DFT results

TiSnPtS6 (P-31c) by optB86b-vdW (remark: doubtful: it includes the strain energy of another functional's geometry) => ΔE_f -0.77 eV per atom
K2OsBr6 (Fm-3m) by DFT-HSE06 => total magnetic moment per atom 0.22 μB per atom